Calculated properties

We ran DFT (r2SCAN) on fcc Ca and found that its Ca RMS displacement per axis at 0 K is 0.065 Å.